Computed values

According to DFT (PBEsol), wurtzite GaN co-doped with Be (8.33% of cation sites) and Ge (8.33% of cation sites) (zero stress, single Ga40Be4Ge4N48 SQS, homogeneous polarization switching via the nonpolar h-BN-like phase) (remark: the same calculation in r2SCAN+rVV10 missed its lab check; real films switch at far lower fields) has an Ec,int from the path's maximum slope, forward direction of 34.6 MV/cm and an intrinsic coercive field from the maximum slope of the switching path, backward of 34.3 MV/cm.
According to DFT-LDA, polar orthorhombic (Pca21) ZrO2 with Ce on 6.25% of the cation sites ((111) film at +1% biaxial strain, one quasi-random Zr30Ce2O64 cell, uniform polarization reversal with the polar and spacer layers swapping roles) (remark: the same calculation in r2SCAN+rVV10 missed its lab check; real films switch at far lower fields) has an Ec,int from the path's maximum slope, forward direction of 7.5 MV/cm and an intrinsic coercive field from the maximum slope of the switching path, backward of 7.6 MV/cm.
At the r2SCAN meta-GGA level, Al,H-codoped polar orthorhombic ZrO2 (Pca2₁) with Al on 3.12% of cation sites and H on 1.56% of anion sites (all stresses relaxed to zero, one SQS model Zr31AlO63H, homogeneous (not domain-wall) switching with polar and spacer layers swapped) (remark: the same calculation in r2SCAN+rVV10 missed its lab check; real films switch at far lower fields) shows an Ec,int from the path's maximum slope, forward direction of 9.8 MV/cm and an intrinsic coercive field from the maximum slope of the switching path, backward of 7.0 MV/cm.
At the DFT (PBEsol) level, Pca2₁ Hf0.5Zr0.5O2 with Y on 12.5% and Mo on 6.25% of the cation sites (fully relaxed, one Hf13Zr13Y4Mo2O64 SQS, uniform switching through the tetragonal P4_2/nmc structure) (remark: the same calculation in r2SCAN+rVV10 missed its lab check; the tetragonal structure is distorted; real films switch at far lower fields) shows an Ec,int from the path's maximum slope, forward direction of 9.4 MV/cm and an intrinsic coercive field from the maximum slope of the switching path, backward of 9.0 MV/cm.
According to r2SCAN meta-GGA, wurtzite GaN co-doped with Be (12.5% of cation sites) and Sn (12.5% of cation sites) (zero stress, single Ga36Be6Sn6N48 SQS, homogeneous polarization switching via the nonpolar h-BN-like phase) (remark: the same calculation in r2SCAN+rVV10 missed its lab check; real films switch at far lower fields) has an Ec,int from the path's maximum slope, forward direction of 33.1 MV/cm and an intrinsic coercive field from the maximum slope of the switching path, backward of 33.3 MV/cm.
According to DFT-LDA, Be-substituted wurtzite ZnO (8.33% cation-site substitution) (film orientation (0001), biaxial strain -2%, one Zn44Be4O48 SQS, switching path: uniform, via layered hexagonal) (remark: the same calculation in r2SCAN+rVV10 missed its lab check; real films switch at far lower fields) has an Ec,int from the path's maximum slope, forward direction of 43.9 MV/cm and an intrinsic coercive field from the maximum slope of the switching path, backward of 44.1 MV/cm.
At the DFT (PBEsol) level, polar orthorhombic (Pca21) Hf0.25Zr0.75O2 with Y on 6.25% of the cation sites and compensating vacancies on 1.56% of the O sites (stress-free, one quasi-random Zr23Hf7Y2O63 cell, uniform polarization reversal with oxygen crossing the cation planes, through Pbcm) (remark: the same calculation in r2SCAN+rVV10 missed its lab check; real films switch at far lower fields) shows an Ec,int from the path's maximum slope, forward direction of 16.8 MV/cm and an intrinsic coercive field from the maximum slope of the switching path, backward of 15.8 MV/cm.
According to r²SCAN+rVV10, polar o-Hf0.5Zr0.5O2 with 6.25% of the cations replaced by Er and 1.56% of the O sites left vacant as compensation ((001) film, -2% biaxial strain, Hf15Zr15Er2O63 SQS cell, homogeneous polarization switching via Pbcm with O crossing the cation planes) (remark: this method missed its lab check; real films switch at far lower fields) has an Ec,int from the path's maximum slope, forward direction of 18.5 MV/cm and an intrinsic coercive field from the maximum slope of the switching path, backward of 17.5 MV/cm.